DFT results

Task: estimate the PET-OMAD, harmonic (on a structure that the potential relaxed and DFT didn't) result for tetragonal BaRu₂Sb₂ (space group I4/mmm) (element: Sb).
Answer: lowest optical phonon at Γ (negative if imaginary) by a learned potential 61 cm⁻¹, highest phonon at Γ without the LO shift by a learned potential 242 cm⁻¹, lowest phonon among the waves that double the cell (negative if imaginary) by a learned potential 24 cm⁻¹, most imaginary phonon (negative, or 0 if there is none) by a learned potential 0 cm⁻¹, top of the phonon spectrum by a learned potential 244 cm⁻¹ and mean phonon frequency by a learned potential 140 cm⁻¹

Task: estimate the PET-OMat, harmonic, on a structure that the potential relaxed and DFT didn't result for cubic MgNiIrH₆ (space group F4̄3m) (element: H).
Answer: lowest optical phonon at Γ (negative if imaginary) by a learned potential -487 cm⁻¹, highest phonon at Γ without the LO shift by a learned potential 2046 cm⁻¹, lowest phonon among the waves that double the cell (negative if imaginary) by a learned potential -508 cm⁻¹, most imaginary phonon (negative, or 0 if there is none) by a learned potential -508 cm⁻¹ and top of the phonon spectrum by a learned potential 2046 cm⁻¹

Task: estimate the PET-OMAD, harmonic (on a structure that the potential relaxed and DFT didn't) result for tetragonal Ti₃Mo₂In (space group P4/mmm).
Answer: lowest optical phonon at Γ (negative if imaginary) by a learned potential 75 cm⁻¹, highest phonon at Γ without the LO shift by a learned potential 294 cm⁻¹, lowest phonon among the waves that double the cell (negative if imaginary) by a learned potential 31 cm⁻¹, most imaginary phonon (negative, or 0 if there is none) by a learned potential 0 cm⁻¹, top of the phonon spectrum by a learned potential 294 cm⁻¹ and mean phonon frequency by a learned potential 174 cm⁻¹

Q: What does PET-MAD, harmonic (on a structure that the potential relaxed and DFT didn't) give for tetragonal PbICl (space group P4/nmm)?
A: The lowest optical phonon at Γ (negative if imaginary) by a learned potential is -19 cm⁻¹, the highest phonon at Γ without the LO shift by a learned potential is 209 cm⁻¹, the lowest phonon among the waves that double the cell (negative if imaginary) by a learned potential is -26 cm⁻¹, the most imaginary phonon (negative, or 0 if there is none) by a learned potential is -26 cm⁻¹ and the top of the phonon spectrum by a learned potential is 226 cm⁻¹.

Task: estimate the PET-OMAD, harmonic (on a structure that the potential relaxed and DFT didn't) result for MgNbN2 (space group R-3m).
Answer: lowest optical phonon at Γ (negative if imaginary) by a learned potential 225 cm⁻¹, highest phonon at Γ without the LO shift by a learned potential 653 cm⁻¹, lowest phonon among the waves that double the cell (negative if imaginary) by a learned potential 102 cm⁻¹, most imaginary phonon (negative, or 0 if there is none) by a learned potential 0 cm⁻¹, top of the phonon spectrum by a learned potential 684 cm⁻¹ and mean phonon frequency by a learned potential 370 cm⁻¹

Q: What does a learned potential, harmonic, on a structure that the potential relaxed and DFT didn't give for orthorhombic NaCoPt₂Si₂ (space group Cmmm)?
A: The lowest optical phonon at Γ (negative if imaginary) by a learned potential is 69 cm⁻¹, the highest phonon at Γ without the LO shift by a learned potential is 432 cm⁻¹, the lowest phonon among the waves that double the cell (negative if imaginary) by a learned potential is -101 cm⁻¹, the most imaginary phonon (negative, or 0 if there is none) by a learned potential is -101 cm⁻¹ and the top of the phonon spectrum by a learned potential is 466 cm⁻¹.

Q: What does a learned potential, harmonic, on a structure that the potential relaxed and DFT didn't give for hexagonal Rh₂BH (space group P6₃/mmc)?
A: The lowest optical phonon at Γ (negative if imaginary) by a learned potential is 46 cm⁻¹, the highest phonon at Γ without the LO shift by a learned potential is 755 cm⁻¹, the lowest phonon among the waves that double the cell (negative if imaginary) by a learned potential is 33 cm⁻¹, the most imaginary phonon (negative, or 0 if there is none) by a learned potential is 0 cm⁻¹, the top of the phonon spectrum by a learned potential is 755 cm⁻¹ and the mean phonon frequency by a learned potential is 354 cm⁻¹.

Task: estimate the a learned potential, harmonic, on a structure that the potential relaxed and DFT didn't result for tetragonal ScCuAs₂ (space group P4/nmm).
Answer: lowest optical phonon at Γ (negative if imaginary) by a learned potential 83 cm⁻¹, highest phonon at Γ without the LO shift by a learned potential 238 cm⁻¹, lowest phonon among the waves that double the cell (negative if imaginary) by a learned potential 41 cm⁻¹, most imaginary phonon (negative, or 0 if there is none) by a learned potential 0 cm⁻¹, top of the phonon spectrum by a learned potential 248 cm⁻¹ and mean phonon frequency by a learned potential 165 cm⁻¹

Q: What does PET-OMAD, harmonic (on a structure that the potential relaxed and DFT didn't) give for orthorhombic Na₂PdTe (space group Cmcm) (element: Na)?
A: The lowest optical phonon at Γ (negative if imaginary) by a learned potential is 55 cm⁻¹, the highest phonon at Γ without the LO shift by a learned potential is 228 cm⁻¹, the lowest phonon among the waves that double the cell (negative if imaginary) by a learned potential is 30 cm⁻¹, the most imaginary phonon (negative, or 0 if there is none) by a learned potential is 0 cm⁻¹, the top of the phonon spectrum by a learned potential is 230 cm⁻¹ and the mean phonon frequency by a learned potential is 117 cm⁻¹.

Q: What does a learned potential, harmonic, on a structure that the potential relaxed and DFT didn't give for cubic Nb₃Co₃Sb₄ (space group I4̄3d) (element: Sb)?
A: The lowest optical phonon at Γ (negative if imaginary) by a learned potential is 61 cm⁻¹, the highest phonon at Γ without the LO shift by a learned potential is 327 cm⁻¹, the lowest phonon among the waves that double the cell (negative if imaginary) by a learned potential is 49 cm⁻¹, the most imaginary phonon (negative, or 0 if there is none) by a learned potential is 0 cm⁻¹, the top of the phonon spectrum by a learned potential is 328 cm⁻¹ and the mean phonon frequency by a learned potential is 168 cm⁻¹.

Q: What does PET-MAD, harmonic, on a structure that the potential relaxed and DFT didn't give for hexagonal YCu₃Zn₂ (space group P6/mmm) (element: Y)?
A: The lowest optical phonon at Γ (negative if imaginary) by a learned potential is 44 cm⁻¹, the highest phonon at Γ without the LO shift by a learned potential is 253 cm⁻¹, the lowest phonon among the waves that double the cell (negative if imaginary) by a learned potential is 44 cm⁻¹, the most imaginary phonon (negative, or 0 if there is none) by a learned potential is 0 cm⁻¹, the top of the phonon spectrum by a learned potential is 278 cm⁻¹ and the mean phonon frequency by a learned potential is 146 cm⁻¹.

Task: estimate the a learned potential, harmonic, on a structure that the potential relaxed and DFT didn't result for hexagonal CaAl₂O₄ (space group P6₃).
Answer: lowest optical phonon at Γ (negative if imaginary) by a learned potential 57 cm⁻¹, highest phonon at Γ without the LO shift by a learned potential 908 cm⁻¹, lowest phonon among the waves that double the cell (negative if imaginary) by a learned potential 51 cm⁻¹, most imaginary phonon (negative, or 0 if there is none) by a learned potential 0 cm⁻¹, top of the phonon spectrum by a learned potential 947 cm⁻¹ and mean phonon frequency by a learned potential 448 cm⁻¹